Calculations on hexagonal intermetallic ScIrSn (space group P6̄2m, No. 189) with PET-MAD-S 1.6 (machine-learned potential) yield a lowest optical phonon at the zone centre (negative if imaginary) of 91.88 cm⁻¹.

With DFT (LDA), we obtain for P substituting for Si (site 6 of 9) in Si (space group P21/m) (1 in 36) (remark: doubtful: it includes the strain energy of another functional's geometry) a substitution energy of 0.1 eV.